DFT results

Crystal  Symmetry  Case  Theory  Remark  Highest zone-center phonon [cm⁻¹]
BiGaF₆  No. 148  (112̄0) in-plane biaxial strain of -1%  hybrid DFT (HSE06)  without LO-TO splitting  603
ZrInSi₂  No. 123  -  DFT-PBEsol  without LO-TO splitting  249